DFT results

bare monoclinic HfO2(001), surface Hf atom (bonded to 5 O, and to Cl of the adsorbate; 0.8 Å below the adsorbate-free surface's top heavy atom; Hf-O 1.93 to 2.33 Å, Hf-adsorbate Cl 2.77 Å; one of 2 alike) beside reacted BCl3 (split into BCl2 (on Hf and O) and Cl (on Hf)), coverage 0.95 per nm² by PBEsol ΔSCF on r2SCAN+rVV10 geometries (remark: its lab check passed, but had no case like this; the surface is metastable, as it has a lower form; other products may be lower; less sure for a transition metal in a compound) -> core-level Hf 4f7/2 binding-energy shift (relative to the substrate's own line) 0.28 eV